Crystal	Symmetry	Case	Method	Remark	Electron affinity [eV]
perovskite SrHfS₃	-	(100) face, 7.0 Å thick layer	HISS+SOC	-	3.62
Ta₂SnO₆	#12	(010) face, 7.7 Å thick layer	PBEsol	-	3.13
BiSeBr	#186	two-dimensional structure, number of layers: 2	rev-vdW-DF2	doubtful	5.42
K₂CdGeO₄	#82	(100) face, 8.8 Å thick layer	HISS	-	2.85